compound  symmetry  theory  remark  result
Rb2AsI5  I4mm  r2SCAN+rVV10  -  energy offset between the first and second valence bands 0.07 eV
rubidium indium vanadium bromide RbInVBr6  P-31c  r2SCAN+U+rVV10  -  formation energy relative to the convex hull 25 meV/atom; mass per unit volume 3.94 g/cc
Pt5AgAs  P4/mmm  r2SCAN  metallic, and in good metals electrons carry most of the heat  B/G 3.72; longitudinal sound velocity 4.07 km s⁻¹; transverse sound velocity 1.81 km s⁻¹; average elastic wave velocity v_m 2.04 km s⁻¹; Debye temperature 240 K; minimum lattice thermal conductivity κ_min 0.67 W/(m K)
Sc4MgRhCu2  R-3m  r2SCAN  -  G 32.4 GPa; tensile modulus 86.5 GPa; Poisson ratio 0.33; mass per unit volume 4.94 g/cc; incompressibility K 86.9 GPa; universal anisotropy factor A_U 0.35
manganese palladium phosphide MnPd5P  P4/mmm  r2SCAN  -  average Mn Bader charge 0.97 e; average Pd Bader charge -0.21 e; average P Bader charge 0.08 e
Na6CdCl8  Fm-3m  r2SCAN  -  average atomic basin volume of sodium from Bader analysis 9.2 Å³; average atomic basin volume of cadmium from Bader analysis 15.8 Å³; average atomic basin volume of chlorine from Bader analysis 34.6 Å³
cerium aluminum tantalum nitride Ce2AlTaN5  Cmc21  r2SCAN  -  V/N 12 Å3/atom
Zr3TiIn  Cmcm  r2SCAN  -  magnitude of C_Q(In) 121 MHz; max. NQR freq. (In) 19.4 MHz
CaPtBi  P63mc  r2SCAN  -  unscreened plasma energy of the conduction electrons 4.05 eV; minimum unscreened plasma energy over polarizations 3.75 eV; energy of the lowest plasmon mode 12.10 eV; percentage of solar radiation absorbed by an opaque slab 52 %; daylight transmittance of a 10 nm film 39 %; hyperbolic bandwidth 0.10 eV
Nb-Mo-Fe compound Nb6MoFe  I4/mmm  r2SCAN  -  V/N 17 Å3/atom
Sr2Pt4AuSb3  P-4m2  r2SCAN  -  imaginary dielectric function ε_2 (interband only) at 3 eV 8.2; imaginary dielectric function ε_2 (interband only) at 5 eV 6.4
Y-Cu-Au-Zn compound YCuAu4Zn2  R-3m  r2SCAN  -  3d orbital population per Zn atom (occupied states) 10; Zn 3d-band center vs. E_F (occupied states) -7.69 eV
Sr8As5Cl  I-4  r2SCAN+rVV10 shifted to the HSE06 gap  -  n_∞ 2.72; ion-clamped dielectric constant 7.37; refractive index at a wavelength of 589 nm 3.33; birefringence in the long-wavelength limit 0.054; birefringence value (Δn) at λ = 589 nm 0.215; E_onset (direct absorption, α = 1/μm) 1.99 eV
Mo2Fe2MgO8Cl2  C2/m  r2SCAN+U  -  ΔE to next VB (same spin) 0.02 eV
Ca-Au-Zn-Sn compound CaAu4Zn2Sn  R-3m  r2SCAN  -  reflectivity at 450 nm 76 %; reflectivity at 550 nm 75 %; reflectivity at 633 nm 72 %; reflectivity at 650 nm 73 %
Ba-Zn-Bi compound Ba4Zn3Bi8  P-4m2  r2SCAN+rVV10  -  ΔE_f -0.6 eV per atom
cesium hafnium sulfide Cs4HfS4  I-42m  HSE06  -  calculated smallest direct gap 4.04 eV; calculated fundamental gap including spin–orbit effects 4.03 eV; calculated E_g^dir (with SOC) 4.03 eV
Ba2Au4ZnGa3  P-4m2  r2SCAN  -  volume-normalized absorption cross section of a small nanosphere in water (400–700 nm) 21 μm²/μm³; volume-normalized absorption cross section of a small nanosphere in water (700–1350 nm) 4.9 μm²/μm³
MgCu2SiTeSe3  Cm  r2SCAN  -  B_0 62 GPa
Pd6AgAu5  Cmmm  r2SCAN  -  real part of the dielectric function at 633 nm -9.9; absorptive part ε_2 of the complex permittivity for 633 nm light 17
EuBa2B6O12  R-3  r2SCAN  -  magnetization M 0.3 μB per atom
Zr-Pd-Al compound Zr4PdAl  I422  r2SCAN  -  reflectivity at 450 nm 56 %; reflectivity at 550 nm 58 %; reflectivity at 633 nm 59 %; reflectivity at 650 nm 60 %
Na3Ag2Sn4  C2/m  r2SCAN  -  ρλ along the worst axis 85.1 ×10⁻¹⁶ Ω m²
HfInCuSeS2  Cmcm  r2SCAN  -  Cu–S nearest-neighbor distance 2.27 Å; Cu–Se nearest-neighbor distance 2.45 Å; Hf–S nearest-neighbor distance 2.57 Å; In–Se nearest-neighbor distance 3.21 Å
CoNiIr  Imm2  r2SCAN  -  plasma energy 5.52 eV; rms Fermi velocity ⟨v_F²⟩^(1/2) 3.75 ×10⁵ m/s; product of resistivity and mean free path 7.43 ×10⁻¹⁶ Ω m²; lowest plasma frequency ω_p 4.48 eV; largest principal value of ω_p 6.81 eV; ρλ product along the best axis 4.95 ×10⁻¹⁶ Ω m²
SrZr4(PO4)6  R-3  r2SCAN  -  energy offset between the first and second valence bands 0.00 eV
strontium nickel platinum germanide SrNiPtGe2  I-4m2  r2SCAN  -  B_0 80 GPa
titanium niobium sulfide Ti4NbS8  R-3m  r2SCAN  -  saturation magnetization 0.022 T; DOS spin polarization at E_F 33 %
Cs2V2O6·H2O  Pbcm  r2SCAN  -  n-type DOS effective mass 12 m₀; N_C (300 K) 1.1e+21 cm^-3; CB1–CB2 separation 0.00 eV; effective hole mass 15 m₀; hole density-of-states effective mass 14 m₀; N_V (300 K) 1.3e+21 cm^-3
barium tantalum selenide Ba3Ta2Se8  P2  HSE06  -  calculated smallest direct gap 1.21 eV; calculated fundamental gap including spin–orbit effects 0.96 eV; calculated E_g^dir (with SOC) 1.16 eV
Ca2Ni4ZnSn3  P-4m2  r2SCAN  -  imaginary dielectric function ε_2 (interband only) at 3 eV 7.4; imaginary dielectric function ε_2 (interband only) at 5 eV 5.8
AmKAsS4  P21/m  r2SCAN+rVV10  -  magnetization M 0.0 μB per atom